Calculated properties

OH on 1 ML CH₃-capped Si(111) (one CH₃ atop each top Si), coverage 0.87 per nm², intact
functional: r2SCAN+rVV10
remark: a bond of the surface opens
ΔE_vac on adsorption: -0.13 eV
magnitude of the net Hirshfeld spin moment on the adsorbate: 0.08 μB